{"compound": "NbSbSi", "space_group": "P4/nmm, tetragonal", "method": "MACE-MPA-0 (machine-learned potential)", "lowest optical phonon at the zone centre (negative if imaginary) [cm⁻¹]": 96.13}
{"compound": "Hg2Zn4S3Se3", "space_group": "P1", "system": "Al substituting for Zn (site 2 of 4), 1 in 8", "method": "N12", "theoretical widest gap near the Fermi level [eV]": 0.467, "theoretical gap between filled and empty levels [eV]": 0.000}
{"compound": "defect stannite zinc selenogallate", "system": "neutral Ga self-interstitial, 35-atom cell, from the pure elements", "method": "PET-OMat-S+D3(BJ) (machine-learned potential)", "formation energy [eV]": 2.04}
{"compound": "ordered In0.5Al0.25Ga0.25Ag3", "space_group": "I4/mmm, tetragonal", "method": "AM05", "remark": "doubtful: it includes the strain energy of another functional's geometry", "energy of mixing from InAg6Al and InAg6Ga in the P4/mmm structure [meV/atom]": 0.694}
{"compound": "Ti5NbIr6", "space_group": "Immm", "system": "(001) surface, 12.2 Å film", "method": "HISS", "work function [eV]": 4.55}
{"compound": "GeS2Sc3", "system": "(001)-oriented film, about 11 Å thick ({110} on the underlying cubic axes), with Al for the outermost Sc", "method": "DFT (PBEsol)", "work function [eV]": 4.57}
{"compound": "In2ZrF6", "space_group": "C2/m", "system": "(010) surface, 7.7 Å film", "method": "HSE06 hybrid DFT", "electron affinity [eV]": 3.02}
{"compound": "AuZr", "space_group": "P4/nmm, tetragonal", "method": "r²SCAN+SOC", "remark": "doubtful: it includes the strain energy of another functional's geometry", "formation energy [eV per atom]": -0.63}
{"compound": "Cu2Nb", "space_group": "P6/mmm, hexagonal", "system": "(11-20) slab, 10.6 Å film", "method": "DFT (PBEsol)", "density of states within about 0.2 eV of the Fermi level [states/eV per atom]": 0.774}
{"compound": "Ca2MnO3", "space_group": "P-3m1, trigonal", "system": "Bi-on-Mn substitution, 1 in 4", "method": "r2SCAN meta-GGA", "largest spin moment on one atom [μB]": 4.514}
{"compound": "TaMo4CN4", "space_group": "P3m1", "system": "O substituting for C, 1 in 4", "method": "DFT (PBEsol)", "substitution energy [eV]": -0.41}
{"compound": "BaCu4Se3", "space_group": "Cmcm, orthorhombic", "system": "Cl-on-Se substitution (6-fold site), 1 in 12", "method": "r2SCAN meta-GGA", "mean distance from the doped site to its 6 nearest neighbours [Å]": 3.021, "change in volume per atom [%]": 3.543}
{"compound": "Li4Sn2SO5", "space_group": "Cm", "method": "MACE-MPA-0+D3(BJ) (machine-learned potential)", "shear modulus (Hill average) [GPa]": 24.72, "Young's modulus (Hill average) [GPa]": 64.37, "highest zone-centre vibration of the computed cell [cm⁻¹]": 635.8, "energy of mixing from Li2SnO3 and Li2SnS3 in the Cmc21 structure [meV/atom]": 43.90, "Poisson's ratio (Hill average)": 0.302, "longitudinal speed of sound in a polycrystal [km/s]": 4.698}
{"compound": "AsSbTe3", "space_group": "Pnma, orthorhombic", "system": "nanosheet, 1 layer", "method": "r²SCAN+D3(BJ)-ATM", "ionization potential [eV]": 4.98}
{"compound": "AuCNb2", "space_group": "R3m, rhombohedral", "method": "HSE06 hybrid DFT", "density of states within about 0.2 eV of the Fermi level [states/eV per atom]": 0.568, "mean Fermi velocity [10⁵ m/s]": 4.762}
{"compound": "CoGaLiTa", "space_group": "F-43m, cubic", "system": "(110) slab, 8.3 Å film", "method": "r²SCAN+rVV10", "work function [eV]": 3.44}
{"compound": "Zn3Al2Se6", "space_group": "R3", "method": "DFT-LDA", "remark": "doubtful: it includes the strain energy of another functional's geometry", "formation energy [eV per atom]": -0.72}
{"compound": "ordered W0.5Mo0.5Pd2", "space_group": "P4/mmm, tetragonal", "system": "(101) slab, 10.6 Å film", "method": "HSE06 hybrid DFT", "theoretical band gap [eV]": 0.00}
{"compound": "beta-As2Te3", "space_group": "R-3m", "system": "Bi substituting for As, 1 in 14", "method": "HSE06+D3(BJ)", "theoretical widest gap near the Fermi level [eV]": 0.391, "theoretical gap between filled and empty levels [eV]": 0.391, "measured": "undoped As2Te3 (monoclinic, C2/m): band gap = 1.0 eV (0 K)"}
{"compound": "C5HfY4", "space_group": "I4/m, tetragonal", "method": "PET-OMat-S (machine-learned potential)", "volume [Å³ per atom]": 15.5}
{"compound": "Ga4NP3", "space_group": "Cm, monoclinic", "system": "Si-on-P substitution (site 6 of 6), 1 in 12", "method": "r2SCAN meta-GGA", "lattice constant a [Å]": 12.28, "lattice constant b [Å]": 3.666, "lattice constant c [Å]": 12.83, "mean distance from the doped site to its 4 nearest neighbours [Å]": 2.372, "change in volume per atom [%]": 0.439}
{"compound": "AsCuSe", "space_group": "Pnma, orthorhombic", "system": "Ge-on-As substitution, 1 in 8", "method": "r²SCAN+SOC", "density of states within about 0.4 eV of the Fermi level [states/eV per atom]": 0.191}
{"compound": "MgLaAgSi2", "space_group": "I-4m2", "system": "(100) surface, 4.2 Å film", "method": "PBEsol+D3", "remark": "doubtful: it includes the strain energy of another functional's geometry", "surface energy [J/m²]": 1.47}
{"compound": "PtS8Se2Sn4", "space_group": "P3m1, trigonal", "system": "As-on-Se substitution (next to 3 Pt), 1 in 6", "method": "HSE06+D3(BJ)", "remark": "doubtful: it includes the strain energy of another functional's geometry", "substitution energy [eV]": 0.96}
{"compound": "HfS8TaV2", "space_group": "P2/m, monoclinic", "method": "DFT-LDA", "net magnetic moment [μB per atom]": 0.20}
{"compound": "Ba2InO6W", "space_group": "Fm-3m, cubic", "system": "Cs-on-Ba substitution, 1 in 8", "method": "r²SCAN+D3(BJ)-ATM", "substitution energy [eV]": 1.63}
{"compound": "InAlP2", "space_group": "Pm", "system": "Mg substituting for In (site 3 of 3), 1 in 6", "method": "r2SCAN meta-GGA", "substitution energy [eV]": 0.41}
{"compound": "Cd4FeOSe3Te", "space_group": "P1, triclinic", "method": "r2SCAN meta-GGA", "largest spin moment on one atom [μB]": 3.420, "energy of mixing from Cd4FeOSe4 and Cd4FeOTe4 in the I-4 structure [meV/atom]": 4.923}
{"compound": "Ag2Cu", "space_group": "Fmmm", "system": "(110) surface, 7.6 Å film", "method": "HSE06 hybrid DFT", "theoretical band gap [eV]": 0.00}
{"compound": "MnFeRh4Al2", "space_group": "P4/mmm", "system": "Ag substituting for Rh, 1 in 16", "method": "DFT (PBEsol)", "density of states within about 0.4 eV of the Fermi level [states/eV per atom]": 0.511, "spin polarisation near the Fermi level [%]": -20.30, "net spin moment of the cell [μB]": 34.06, "largest spin moment on one atom [μB]": 3.639}
{"compound": "AsMgNaO4", "space_group": "I-4, tetragonal", "system": "Ge-on-As substitution, 1 in 5", "method": "r2SCAN meta-GGA", "substitution energy [eV]": 1.87}
{"compound": "beryllia (BeO)", "space_group": "Pm-3n, cubic", "system": "neutral Be vacancy, 48-atom cell", "method": "PBEsol+SOC", "net spin moment of the cell [μB]": 2, "largest spin moment on one atom [μB]": 0.350, "largest orbital moment on one atom, in size [μB]": 0.001}